Simulation summary

| formula | symmetry | method | remark | result |
|---|---|---|---|---|
| ordered Y2S2.5Te0.5 | C2/m, no. 12 | DFT-PBEsol | - | bulk modulus 38 GPa |
| Mg2Sc2Cu4B | I4/mmm, no. 139 | PET-OMat-S (machine-learned potential) | without LO-TO splitting | highest phonon wavenumber at q = 0 (without LO–TO splitting) 554 cm^-1 |